Computed values

We ran r2SCAN+D3(BJ) on K2SrSnS4 in I-42m ((001) biaxial strain, ε = -4.5%) and found that its energy relative to the unstrained structure is 22.02 meV per atom and its mean in-plane stress σ∥ (positive = tensile) is -3.305 GPa.

When ScAgGa in P-6m2 (+0.75% [1-100] uniaxial strain) is calculated with DFT-r2SCAN, the volume per atom is 18.4 Å³/atom.

We ran DFT-PBEsol on RbNaTeCl6 in P312 (ε = -3.6% along [1-100], all other strain components zero) and found that its mean electronic dielectric constant ε∞ is 2.968 and its orientationally averaged refractive index in the long-wavelength limit is 1.723.

We ran DFT (LDA) on Bi4As2S3 in P-3m1 and found that its K0 is 51 GPa.